Cl-for-OH exchanged Si(111) (2.6 per nm²) starting from one OH on every top Si, 1.15 nm^2 surface supercell by r2SCAN+rVV10 -> n$_{bb}$,broken per simulation cell 0
partially F-substituted Ge(100)-(2×1):Cl (one Cl per dimer atom, 1.6 Cl nm⁻² exchanged for F), 1.28 nm^2 surface supercell by r2SCAN+rVV10 -> n$_{bb}$,broken per simulation cell 0